Calculated properties

[SevenNet-0 (machine-learned potential)] Mg1 O5 Zn4 [I4̄m2, no. 119] (remark: without LO-TO splitting): highest phonon wavenumber at q = 0 (without LO–TO splitting) = 590 cm^-1
[LDA] In3Al3PAs5 [P3m1], +3% biaxial strain in the (0001) plane, other dimensions held (remark: doubtful: the gap is so narrow that the bands may be inverted): harmonic mean of the directional hole effective masses = 0.075 m₀
[r²SCAN] Ge1 O4 Si1 [P4̄2₁m, no. 113]: formation energy from the elements = -2.4 eV atom⁻¹
[MACE-MPA-0 (machine-learned potential)] Ge9 Si5 [R3m, no. 160]: formation energy from the elements = 0.0 eV atom⁻¹